Hf2MoAl3 (space group R-3m) was studied in optB88-vdW, where its computed band gap equals 0.0 eV. Within HSE, KBa2SbO5 (space group Immm, #71) is found to have a computed band gap of 4.2 eV. Mg2ZnP2 (space group P3m1, #156) was studied in TASK, where its computed band gap equals 2.2 eV. Sn2SeS3 (space group R-3m, #166) was studied in DD-r2SCANH, where its computed band gap equals 1.9 eV. Ba2ZnSeO6 (space group Fm-3m, #225) was studied in HSE, where its computed band gap equals 1.5 eV. Within GGA-PBEsol, Rb2AuCl (space group Fm-3m, #225) (at the lattice parameters of Cs2AuCl) is found to have a computed band gap of 3.2 eV. LiCuHfBr6 (space group R3, #146) was studied in HSE06+D3(BJ), where its computed band gap equals 3.3 eV. BaNbP2O8 (space group C2/m, #12) (+0.75% [100] uniaxial strain) was studied in r²SCAN (remark: doubtful: a missing or small moment may come from starting with too little spin, or none), where its computed band gap equals 0.0 eV. Within LDA, SrMgZnAl (space group F-43m, #216) (P = 1.5 GPa) is found to have a computed band gap of 0.0 eV. AuAgIn2 (space group Pm) was studied in r²SCAN, where its computed band gap equals 0.0 eV. Within MS2, Ge2O (space group P-3m1, #164) is found to have a computed band gap of 0.0 eV. Pt2Zn5Au (space group I4/mmm, #139) was studied in r²SCAN, where its computed band gap equals 0.0 eV. IrNiSi2 (space group Pmn2_1, #31) was studied in r²SCAN, where its computed band gap equals 0.0 eV. In6P2AsSb3 (space group P3m1, #156) was studied in AM05, where its computed band gap equals 0.0 eV. Within r²SCAN, In3AlAs4 (space group P3m1, #156) (-0.75% equibiaxial strain in (0001)) is found to have a computed band gap of 0.6 eV. Within r²SCAN, Ga4C3 (space group R-3m, #166) (+0.8% equibiaxial strain in (0001)) is found to have a computed band gap of 0.6 eV. Within GGA-PBEsol, CaPtCN (space group P4/nmm, #129) (at the lattice parameters of CaNiCN) is found to have a computed band gap of 0.0 eV. Within HSEsol, MoPd2 (space group I4/mmm) (on the lattice of TaPd2) is found to have a computed band gap of 0.0 eV. Within HSE, Ir2CuZn (space group P4mm) (-1.5% uniaxial strain along [100]) is found to have a computed band gap of 0.0 eV. Within GGA-PBEsol, Cd6PtAg (space group Amm2, #38) (remark: doubtful: it relaxed to a cell whose proportions differ from the given one's by over 8%) is found to have a computed band gap of 0.0 eV. In5PAs4 (space group I-4m2) was studied in HSEsol, where its computed band gap equals 0.4 eV. In the lab, ZnCu2SiS4 (Pmn21) shows a band gap of 2.97 eV (wurtz-stannite, 300 K, indirect). ZnCu2SiS4 (space group Pmn21) was studied in LDA+U, where its computed band gap equals 1.7 eV. Within HSE06@PBE, AlSbO4 (space group I-4) is found to have a computed band gap of 5.0 eV. SrCaAuAs (space group F-43m, #216) (at the lattice parameters of SrCaAuSb) was studied in vdW-DF-C09, where its computed band gap equals 0.4 eV.